DFT results

Crystal  Symmetry  Theory  Magnetic moment per atom [μB/atom]
Ac2BiI2  R-3m  vdW-DF3-opt2  0.00